| formula | symmetry | system | method | remark | E_vac − EF [eV] | experiment |
|---|---|---|---|---|---|---|
| W6Ta | C2/m | (001)-oriented surface, film thickness 7.0 Å | LDA | - | 4.33 | - |
| WC-type NbN | - | (11-20)-oriented surface, film thickness 5.9 Å | PBE | - | 4.01 | NbN (phase not stated): work function = 3.92 eV |
| AgTi | P4/nmm | (110)-oriented surface, film thickness 6.0 Å | r²SCAN | - | 4.05 | - |
| CoRuGeSi | - | thin film exposing the (100) face, around 14 Å in thickness, indices relative to the ordered structure's axes, outermost Ge exchanged for Pd | PBE | - | 4.39 | - |
| MnP-type PtGe | Pnma | (100)-oriented surface, film thickness 5.7 Å | PBEsol | - | 4.98 | - |
| Ti3S5Se | - | V_S⁰ (site 2 of 5) in a sheet, periodic cell with 27 atoms | PBEsol | doubtful | 5.42 | - |
| C54-TiSi2 | - | (001)-oriented surface, film thickness 8.4 Å | PBEsol | - | 3.89 | TiSi2 (Fddd): work function = 3.95 eV |
| In3Cd | P6_3/mmc | (0001)-oriented surface, film thickness 5.4 Å | PBE | - | 3.97 | - |